At the GGA-PBEsol level, tetragonal CuCo(100) [P4/nmm] (film thickness 3.6 Å) shows a surface energy γ of 2.24 J/m2.
At the TASK level, tetragonal SnMgCs2Te4(100) [I-42m] (film thickness 4.5 Å) shows a conduction band minimum below the vacuum level of 3.05 eV.
According to r2SCAN+rVV10, a neutral Sn-on-Sc antisite in Sc3CoAl3Sn2 [P31m] (27-atom cell, from the pure elements) has a formation energy E_f of 2.74 eV.
At the GGA-PBEsol level, cobalt substituting for manganese (Co_Mn) in tetragonal In2Cu4MnTi [P4/mmm] (sublattice concentration 1/4) shows an average DOS within approximately ±0.4 eV of the Fermi level of 0.519 states/eV per atom, a spin polarization near the Fermi level of -12.95 %, a net spin magnetic moment per cell of 14.2 Bohr magnetons and a maximum local spin moment of 3.740 Bohr magnetons.